First-principles data

According to DFT-HSE06, Re at the Al position (Re$_{\mathrm{Al}}$) in α-aluminium oxide (total magnetic moment 2 μB for q = 0 and 1 μB for q = -1) (remark: such values missed their lab check) has a photoluminescence linewidth at 0 K for recombination of a conduction-band electron with the defect in charge state 0 of 0.66 eV and a free-to-bound emission linewidth at 0 K (hole capture in charge state -1) of 0.71 eV.
At the HISS level, F in an interstitial position next to Ca at the Hf position (F$_{\mathrm{i}}$–Ca$_{\mathrm{Hf}}$) in monoclinic hafnium dioxide (net spin moment: 1 μB for charge -2, 0 μB for charge -3, metastable defect configuration for charge -2) (remark: one charge is never the lowest (negative U); the host also self-traps holes; such values missed their lab check) shows a free-to-bound emission linewidth at 0 K (hole capture in charge state -3) of 0.56 eV.
According to DD-r2SCAN, a Sn-vacancy complex (Va$_{\mathrm{C}}$–Sn$_{\mathrm{C}}$) in C (carbon) [Fd$\bar{3}$m] (total magnetic moment 1 μB for q = -1 and 0 μB for q = -2) (remark: such values missed their lab check) has a photoluminescence linewidth at 0 K for recombination of a conduction-band electron with the defect in charge state -1 of 0.15 eV and a free-to-bound emission linewidth at 0 K (hole capture in charge state -2) of 0.15 eV.
At the HISS level, As at the O position (As$_{\mathrm{O}}$) in monoclinic zirconium oxide (3-fold Zr-coordinated O site, mean distance 2.09 Å, total magnetic moment 1 μB for q = 0 and 0 μB for q = -1) (remark: it has rearranged away from the named sites; one charge is never the lowest (negative U); the host also self-traps holes; such values missed their lab check) shows a free-to-bound emission linewidth at 0 K (hole capture in charge state -1) of 0.50 eV.
At the HISS level, a C self-interstitial next to Mg at the Si position (C$_{\mathrm{i}}$–Mg$_{\mathrm{Si}}$) in 4H-silicon carbide (quasi-cubic (k) Si site, total magnetic moment 0 μB for q = +2 and 1 μB for q = +1, metastable configuration for q = +2) (remark: it has rearranged away from the named sites; the same atoms are lower as another defect; such values missed their lab check) shows a photoluminescence linewidth at 0 K for recombination of a conduction-band electron with the defect in charge state +2 of 0.48 eV.
According to HISS, H in an interstitial position next to Sn at the Ga position (H$_{\mathrm{i}}$–Sn$_{\mathrm{Ga}}$) in wurtzite gallium(III) nitride (net spin moment: 1 μB for charge +1, 0 μB for charge 0, metastable defect configuration for charge 0) (remark: one charge is never the lowest (negative U); such values missed their lab check) has a free-to-bound emission linewidth at 0 K (hole capture in charge state 0) of 0.46 eV.
At the DFT-HSE06 level, substitutional Te next to substitutional Ga (Te$_{\mathrm{Si}}$–Ga$_{\mathrm{Si}}$) in c-silicon (total magnetic moment 0 μB for q = +1 and 1 μB for q = 0) (remark: depends on the cell's size; such values missed their lab check) shows a free-to-bound emission linewidth at 0 K (hole capture in charge state 0) of 0.05 eV.